DFT results

## InGaZnO$_{4}$ (amorphous, low density, 5.53 g/cm³), O atom (bonded to 1 Ga and 2 Zn at 1.83 to 2.00 Å), pristine structure from quench run 7
LAK on r²SCAN geometries results
remark: such values missed their lab check; a learned potential made the glass
C_Q(¹⁷O): -3.48 MHz